Computed values

crystal & symmetry & method & result \\
\hline
OsTaTe4 & C2/m & r2SCAN+rVV10 & magnetization M 0.00 μB/atom \\
LiTaOF4 & C2/m & hybrid DFT (HSE06) & calculated E_gap 6.15 eV \\